DFT results

PBEsol run on orthorhombic W3Ta2 (Fmmm), +1% uniaxial strain along [100] finished: longest distance from Ta to its first shell of neighbours = 3.282 Å, mean transverse strain = -0.335 %
PBEsol run on tetragonal Bi6GaIn5 (P-4m2), +1.5% biaxial strain in the (100) plane finished: volume = 28.9 Å³ per atom